First-principles data

1. C30H10Eu4O26 in P-1, #2: r2SCAN+rVV10 shifted to the HSE06 gap refractive index at 589 nm (at 7° from a) 1.90, refractive index at 589 nm (nearly perpendicular to the ab plane) 2.05, refractive index at 589 nm (at 23° from b) 2.16